Calculated properties

(0001)-oriented α-Al2O3 with its surface hydroxylated to 15.3 bridging OH per nm², Cl atom (in Cl5Mo; bonded to Mo; accepting an H bond from O; one of 5 alike) of reacted MoCl5 (turned into Cl5HMoO (with OH from the slab, with no bond to the surface)), adsorption density 0.73 nm⁻²
functional: r²SCAN+rVV10
remark: other products may be lower
d(Cl–Mo): 2.36 Å
H···A hydrogen-bond length (accepted from O): 2.12 Å
height relative to the topmost heavy atom of the surface before adsorption: 2.9 Å